DFT results

MnNi6As in P4/mmm, transition: Curie
functional: r2SCAN linear response
mean-field TC from linear-response exchange parameters: 1078 K
linear-response Curie–Weiss temperature ΘCW: 1078 K
magnon bandwidth from linear-response theory: 106 meV

FeNi4 in I4/m, transition: Curie
functional: r2SCAN linear response
mean-field TC from linear-response exchange parameters: 1545 K
linear-response Curie–Weiss temperature ΘCW: 1545 K
magnon bandwidth from linear-response theory: 175 meV
spin wave stiffness coefficient calculated by the linear-response method: 504 meV Å²